Calculated properties

| Crystal | Symmetry | System | measured | Functional | Remark | Result |
|---|---|---|---|---|---|---|
| Ta3W2Cu | P4/mmm, #123 | - | - | LDA | - | D(E) averaged from about 0.2 eV below to about 0.2 eV above EF 0.936 states/eV per atom |
| CoPd3 | Pm-3m | - | CoPd3 (phase not stated): saturation moment per atom 0.84 μB | HSEsol | - | total magnetic moment per atom 0.84 μB per atom |
| Na3F2Cl | P-3m1, #164 | - | - | HSE06 | - | V/N 15.6 Å3/atom |
| Ga4Al3PAs6 | R3m, #160 | - | - | PBEsol | - | V/N 22.4 Å3/atom |
| ordered In0.625Al0.375P0.625As0.375 | P3m1, #156 | - | - | GAM | - | ΔEf 0.03 eV/atom |
| Sn5Ge4Si | Imm2 | - | - | GFN1-xTB (tight binding) | - | incompressibility 65 GPa |
| LuSbBr6 | C2 | - | - | MS-B86bl | doubtful: it includes the strain energy of another functional's geometry | ΔEf -1.21 eV/atom |
| Ag2HgGeSe4 | I-4, #82 | - | - | r2SCAN | doubtful: the gap is so narrow that the bands may be inverted | electron effective mass 0.04 m₀ |
| 2H-NbSe2 | P63/mmc, #194 | - | - | vdW-DF-cx | - | D(E) averaged from about 0.2 eV below to about 0.2 eV above EF 0.991 states/eV per atom |
| YSc3C2Se2 | P3m1, #156 | keeping the YSc3C2S2 lattice | - | SCAN+rVV10 | - | calculated band-gap energy 0.00 eV |
| VPdNi2Ge2 | P4mm, #99 | at a pressure of 5 GPa | - | r2SCAN | without LO-TO splitting | maximum zone-center phonon frequency (no LO-TO splitting) 307 cm⁻¹ |
| Ti4PtLi | P4/mmm, #123 | - | - | PBEsol | - | ΔEf -0.24 eV/atom |
| KInSe2 | P-3m1, #164 | - | - | r2SCAN+D3(BJ) | without LO-TO splitting | maximum zone-center phonon frequency (no LO-TO splitting) 201 cm⁻¹ |
| zinc-blende AlP | F-43m, #216 | ε_biax = +1.5% in the (111) plane | - | PBEsol | - | E_strain 5.246 meV per atom; mean biaxial stress (tension positive) 2.687 GPa |
| Ag4Zn | Immm, #71 | - | - | PET-MAD-S 1.6 (machine-learned potential) | - | Hill shear modulus 25.80 GPa; E_VRH 70.43 GPa; ν (Hill average) 0.365; polycrystalline longitudinal sound velocity 3.508 km/s; transverse sound velocity vt of the polycrystalline aggregate 1.617 km/s; Debye temperature (elastic) 212.1 K |
| Na2AgPO4 | I-42m, #121 | - | - | PBEsol+D3(BJ) | - | calculated smallest direct gap 2.657 eV |
| NaAlSnTeSe3 | P1, #1 | - | - | PBEsol | - | calculated band-gap energy 1.70 eV |
| Cd6TeSe5 | Cm | - | - | HSE06 | - | mass density 5.521 g/cm3; ⟨dNN⟩ 2.672 Å; cell parameter a 21.68 Å; lattice constant b 4.395 Å; c-axis length 7.609 Å; angle between the a and c axes of the conventional cell 96.71 deg |
| AgGaSe2 | P42/m | - | - | r2SCAN | - | c33 47.10 GPa; c44 1.40 GPa; ν (Hill average) 0.299 |
| NbVN2 | Imm2 | +2.4% uniaxial strain along [001] | - | r2SCAN | - | D(E) averaged from about 0.2 eV below to about 0.2 eV above EF 0.116 states/eV per atom; E_strain 8.804 meV per atom; uniaxial normal stress (compression negative) 12.02 GPa |
| Pt2CuAl | Fm-3m, #225 | - | - | LDA | - | ΔEf -0.67 eV/atom |
| CrFe4Pt | F-43m, #216 | - | - | HSEsol | - | calculated band-gap energy 0.00 eV |
| TaTiSi2 | Amm2, #38 | - | - | PBEsol | - | incompressibility 185 GPa |
| Co2HfGe2 | I4/mmm | - | - | PBEsol | - | c33 301.8 GPa; c44 85.56 GPa; ν (Hill average) 0.307; polycrystalline longitudinal sound velocity 5.278 km/s; transverse sound velocity vt of the polycrystalline aggregate 2.783 km/s; Debye temperature (elastic) 384.2 K |
| HfV2Si6 | C222 | - | - | vdW-DF | - | calculated band-gap energy 0.00 eV |
| BiCuO4 | Cmmm, #65 | ε_biax = -0.5% in the (001) plane | - | HISS | doubtful: it relaxed to a cell whose proportions differ from the given one's by over 8% | V/N 11.0 Å3/atom |
| monoclinic Y2O3 | C2/m | +2.25% uniaxial strain along [100], other dimensions held | - | PBEsol | - | E_strain 4.122 meV per atom; uniaxial normal stress (compression negative) 4.279 GPa |
| PdCu | P-6m2, #187 | - | - | r2SCAN | - | basal-plane ρλ 7.266 10⁻¹⁶ Ω m²; ρλ figure of merit for c-axis transport 11.75 10⁻¹⁶ Ω m² |
| Nb2WRuC4 | P3m1 | - | - | r2SCAN+SOC | - | V/N 10.8 Å3/atom |
| tetragonal SrWO4 | - | +0.75% strain applied along the [110] axis | - | MACE-MPA-0 (machine-learned potential) | - | V/N 15.5 Å3/atom |
| Mg2Rh4GaSi | P4/mmm, #123 | - | - | AM05 | - | D(E) averaged from about 0.2 eV below to about 0.2 eV above EF 0.184 states/eV per atom |
| ordered Cd0.25Zn0.75Se0.5Te0.5 | R3m, #160 | - | - | r2SCAN | - | mass density 5.522 g/cm3; ⟨dNN⟩ 2.553 Å; cell parameter a 4.232 Å; c-axis length 41.98 Å; average distance from the Cd site to its 4 nearest neighbors 2.723 Å |